Simulation summary

r2SCAN-D4//ωB97X-D3(BJ) run on dissociative electron attachment to gas-phase NiHCl yielding NiCl⁻ + H (remark: not checked against measurements; a ground state's spin is unsure) finished: minimum energy thermochemically required for the reaction at 0 K = 1.07 eV
B2GP-PLYP-D3(BJ)//ωB97X-D3(BJ) run on gas-phase dissociative ionization e⁻ + SH(OMe) → SH + OCH3⁺ (rearranged) + 2 e⁻ (remark: not checked against measurements) finished: minimum energy thermochemically required for the reaction at 0 K = 9.63 eV
ωB97M-V//ωB97X-D3(BJ) run on gas-phase dissociative electron attachment e⁻ + AlMe2(SiH3) → AlMe(SiH3) + CH3⁻ (remark: not checked against measurements) finished: minimum energy thermochemically required for the reaction at 0 K = 3.48 eV
ωB97M-V//ωB97X-D3(BJ) run on gas-phase negative ion formation via e⁻ + HfF3(OH) → HfF2(OH) + F⁻ (remark: not checked against measurements) finished: minimum energy thermochemically required for the reaction at 0 K = 3.61 eV
r2SCAN-D4//ωB97X-D3(BJ) run on the gas-phase dissociative electron attachment e⁻ + Ir(acac)(cod) → Ir(acac)⁻ + cod, acac: acetylacetonato, cod: 1,5-cyclooctadiene (remark: not checked against measurements; a ground state's spin is unsure) finished: minimum energy thermochemically required for the reaction at 0 K = 4.53 eV
CCSD(T)//ωB97X-D3(BJ) run on gas-phase negative ion formation via e⁻ + GeBr2I2 → GeBrI2 + Br⁻ (remark: not checked against measurements) finished: minimum energy thermochemically required for the reaction at 0 K = -0.29 eV
CCSD(T)//ωB97X-D3(BJ) run on gas-phase negative ion formation via e⁻ + InHI2 → InI2 + H⁻ (remark: not checked against measurements) finished: minimum energy thermochemically required for the reaction at 0 K = 1.97 eV
ωB97M-V//ωB97X-D3(BJ) run on the gas-phase dissociative electron attachment e⁻ + ZrF4(thf) → ZrF3(thf)⁻ + F, thf: tetrahydrofuran (remark: not checked against measurements) finished: minimum energy thermochemically required for the reaction at 0 K = 6.39 eV
B2GP-PLYP-D3(BJ)//ωB97X-D3(BJ) run on gas-phase dissociative electron attachment e⁻ + Cu(nacnac)(NH3) → Cu(NH3)⁻ + nacnac, nacnac: N,N'-dimethyl-2,4-pentanediiminato (remark: not checked against measurements; spin-contaminated) finished: minimum energy thermochemically required for the reaction at 0 K = 3.74 eV
r2SCAN-D4//ωB97X-D3(BJ) run on gas-phase dissociative ionization e⁻ + HfCp2Cl → HfCpCl + Cp⁺ + 2 e⁻ (remark: not checked against measurements; a ground state's spin is unsure) finished: minimum energy thermochemically required for the reaction at 0 K = 12.69 eV
r2SCAN-D4//ωB97X-D3(BJ) run on gas-phase ion-pair formation e⁻ + Ge(OH)(dmamp) → Ge(OH)⁻ + dmamp⁺ (rearranged) + e⁻, dmamp: 1-dimethylamino-2-methyl-2-propoxo (remark: not checked against measurements) finished: minimum energy thermochemically required for the reaction at 0 K = 8.46 eV
r2SCAN-D4//ωB97X-D3(BJ) run on gas-phase dissociative electron attachment e⁻ + ZnCpMe → ZnCp⁻ + CH3 (remark: not checked against measurements) finished: minimum energy thermochemically required for the reaction at 0 K = 1.13 eV